{"compound": "Ni-Sn compound NiSn2", "space_group": "Fm-3m", "method": "DFT (PBEsol)", "ΔEf [eV atom⁻¹]": -0.24}
{"compound": "AlInGa2As3Sb", "space_group": "Amm2", "system": "+3% biaxial strain in the (001) plane", "method": "DFT (PBEsol)", "minimum optical phonon frequency ω_min at the Γ point (imaginary modes negative) [cm-1]": 31.63}